Simulation summary

At the r2SCAN level, Li3V2Sb4 (lithium vanadium antimonide) in P63/mmc, hexagonal shows a formation energy of -0.3 eV per atom. According to r2SCAN, InGeO3 in P-31m has a shear modulus of 48 GPa and a Young's modulus of 126 GPa. According to r2SCAN, the (001) facet of Mg2RuO4 (magnesium ruthenium oxide) in P4122, tetragonal (remark: may be polar) has a surface energy of 1.5 J/m². At the r2SCAN level, MgB2O4 in C2/c, monoclinic shows a density of 3.33 g/cm³, an energy above competing phases of 34 meV/atom and a cohesive energy of 6.36 eV/atom.